Ni₃Co₃Fe₂ (Pmmm), -2.4% [100] uniaxial strain by PBE -> cell volume per atom 11 Å^3/atom
ordered In₀.₂₅Ga₀.₂₅Al₀.₅P (P-42m) by MACE-MPA-0+D3(BJ) (machine-learned potential) -> cell volume per atom 22 Å^3/atom
VPF (Cmmm) by PBEsol (remark: not the ground state) -> cell volume per atom 14 Å^3/atom
In2Ga2Al3P7 (I-4m2), -3% uniaxial strain along [001] by SevenNet-l3i5 (machine-learned potential) -> cell volume per atom 22 Å^3/atom
ordered Ga₀.₅Al₀.₅N (Pna2₁) by PBEsol -> cell volume per atom 11 Å^3/atom
ordered InP₀.₅As₀.₂₅Sb₀.₂₅ (Pmm2), +1.5% [010] uniaxial strain by PBE+D4 -> cell volume per atom 29 Å^3/atom
YPdScO4 (I4mm) by PBE -> cell volume per atom 12 Å^3/atom
In7GaAs8 (Pm), -1.5% biaxial strain in the (001) plane by MACE-MPA-0 (machine-learned potential) -> cell volume per atom 28 Å^3/atom